{"compound": "barium yttrium gallium telluride Ba2YGaTe5", "space_group": "Cmc2_1", "system": "-1.2% uniaxial strain parallel to [001]", "method": "LDA", "longest Ga–X distance (X = first-shell neighbor) [Å]": 2.706, "average lateral strain [%]": 0.453}
{"compound": "indium gallium antimonide In2GaSb3", "space_group": "Imm2", "system": "+1.2% uniaxial strain parallel to [100]", "method": "PBEsol", "longest Ga–X distance (X = first-shell neighbor) [Å]": 2.699, "average lateral strain [%]": -0.357}